{"formula": "rhombohedral Zr3S2Se4", "sg": "R3", "case": "+2% strain applied along the [0001] axis", "xc": "GFN1-xTB (tight binding)", "remark": "doubtful: it relaxed to a cell whose proportions differ from the given one's by over 8%", "atomic volume [Å^3/atom]": 23.8}
{"formula": "A15 BiNb3", "xc": "PET-OMAD-S (machine-learned potential)", "longitudinal wave speed cL in a polycrystal [km/s]": 4.772, "isotropic aggregate VS [km/s]": 2.450, "Debye temperature derived from elastic moduli [K]": 307.6}
{"formula": "cubic NbW3", "sg": "Pm-3n", "xc": "MS-B86bl", "remark": "doubtful", "density of states within about 0.2 eV of the Fermi energy [states/eV per atom]": 0.661}
{"formula": "BaAuMg2Si", "sg": "I4mm", "case": "on the lattice of BaAuIn2Si", "xc": "HSEsol", "density of states within about 0.2 eV of the Fermi energy [states/eV per atom]": 0.349}
{"formula": "tetragonal La4N3", "sg": "I4/mmm", "xc": "SevenNet-0 (machine-learned potential)", "second-order elastic constant C44 [GPa]": 31.32, "Poisson's ratio (Hill)": 0.349, "longitudinal wave speed cL in a polycrystal [km/s]": 4.384, "isotropic aggregate VS [km/s]": 2.109, "Debye temperature derived from elastic moduli [K]": 255.0}
{"formula": "ScKS2", "sg": "R-3m", "xc": "r2SCAN0", "calculated minimum direct energy gap [eV]": 4.743}
{"formula": "monoclinic ordered PdSI0.5Br1.5", "sg": "Pm", "xc": "r²SCAN", "remark": "doubtful: it includes the strain energy of another functional's geometry", "ΔEf [eV atom⁻¹]": -0.28}
{"formula": "triclinic NSe2O", "sg": "P-1", "case": "pressure: 0.5 GPa", "xc": "r2SCAN+D3(BJ)", "calculated minimum direct energy gap [eV]": 1.412}